Computed values

compound & symmetry & system & functional & theoretical bandgap [eV] \\
\hline
Na3Li5O4 & P-43m & - & DFT (LDA) & 3.7 \\
beta-quartz BeF$_{2}$ & - & - & HSE06@PBE & 10.4 \\
rhombohedral HgSrO$_{2}$ & #166 & +1.5% equibiaxial strain in (0001) & HSE06@PBE & 3.9 \\
rhombohedral CsBrF$_{6}$ & #148 & - & PBE0@PBE & 6.1 \\